First-principles data

HSE06 predicts that Ba$_3$La$_4$O$_9$ in R3 has a computed lowest direct band-gap energy E$_{dir}$ of 4.457 eV.

HSE06 gives CoNi$_3$Si$_4$V$_4$ in Pmm2 (pressure: 4 GPa) a density of electronic states g(E) within roughly 0.4 eV on either side of the Fermi level of 0.300 states/eV per atom.